Calculated properties

When CsCdCoH6 (P312, trigonal) (under an applied pressure of 6 GPa) is calculated with r²SCAN, the electron effective mass m* is 1.02 m_0.
We ran GLLB-SC on beta-Ga2Se3 (Cc, monoclinic) ([100]–[010] shear strain: +1.8%) and found that its electron effective mass m* is 0.18 m_0.
We ran LDA on As2S2Se (R-3m, rhombohedral) and found that its electron effective mass m* is 0.17 m_0.
When C4H8N2O2Se (P-1) (at 3 GPa) is calculated with rVV10 (remark: doubtful), the electron effective mass m* is 3.02 m_0.
When GeClBr (C2/m, monoclinic) is calculated with GAM, the electron effective mass m* is 0.46 m_0.
We ran r²SCAN on delafossite AgGaO2 (R-3m, rhombohedral) ((0001) biaxial strain, ε = +0.75%) and found that its electron effective mass m* is 0.34 m_0.
We ran HSE06 on ordered Ga0.2In0.6Al0.2N (R3m, rhombohedral) and found that its electron effective mass m* is 0.13 m_0.
When TlPbIBr2 (Cmc2_1, orthorhombic) (with the lattice vectors of CsPbIBr2) is calculated with optPBE-vdW (remark: doubtful), the electron effective mass m* is 0.48 m_0.
We ran HSE06 on NaBrF2 (R-3m, rhombohedral) and found that its electron effective mass m* is 0.77 m_0.
We ran r2SCAN+rVV10 on ordered GeS0.5Se1.5 (Cm, monoclinic) and found that its electron effective mass m* is 0.52 m_0.
When NaBaCoH6 (F-43m, cubic) ([110]–[001] shear strain: +1.12%) is calculated with r²SCAN (remark: doubtful), the electron effective mass m* is 0.99 m_0.
We ran sX-LDA on ordered Cs0.5Li0.5Te0.5Se0.5 (P3m1, trigonal) and found that its electron effective mass m* is 0.35 m_0.
We ran rev-vdW-DF2 on AlGaS3 (R3m, rhombohedral) and found that its electron effective mass m* is 0.28 m_0.
We ran LDA on GaS (R-3m, rhombohedral) (+1.2% axial strain in the [11-20] direction) (remark: doubtful) and found that its electron effective mass m* is 0.33 m_0.
When KSeO4 (P-1, triclinic) (+1.5% axial strain in the [100] direction) is calculated with PBEsol, the electron effective mass m* is 1.41 m_0.
We ran r2SCAN+D4 on PF3 (Ama2) (-1.5% biaxial strain in the (100) plane) and found that its electron effective mass m* is 1.84 m_0.
We ran BEEF-vdW on LiYbSe2 (R-3m, rhombohedral) and found that its electron effective mass m* is 0.44 m_0.
When ZrSSe (P6_3mc, hexagonal) is calculated with r2SCAN+rVV10, the electron effective mass m* is 0.69 m_0.
When C12H4N2Se2 (P-1, triclinic) is calculated with rVV10, the electron effective mass m* is 1.60 m_0.
We ran PBEsol on CaNbNO2 (I4/mcm, tetragonal) and found that its electron effective mass m* is 0.31 m_0.
We ran r²SCAN on C13H11Br2N2Sb (Cm) (+2% biaxial strain in the (001) plane, other dimensions held) (remark: doubtful) and found that its electron effective mass m* is 3.89 m_0.
When Ag2CdGeS3Te (Pc, monoclinic) is calculated with PBEsol, the electron effective mass m* is 0.11 m_0.
We ran AM05 on MgLaLuO4 (Aem2) (at 4 GPa) and found that its electron effective mass m* is 1.21 m_0.
When Sr4SbNBr2 (P2_1/m, monoclinic) is calculated with PBEsol, the electron effective mass m* is 0.26 m_0.